Computed values

Formula; Space group; Method; Result
monoclinic Lu₂HfRe₅Al; No. 12; DFT (r2SCAN); "cohesive energy 6.66 eV/atom; states at Fermi level 0.629 per eV per atom"
tetragonal UFeCoSi₂; No. 129; DFT (r2SCAN); cohesive energy 5.35 eV/atom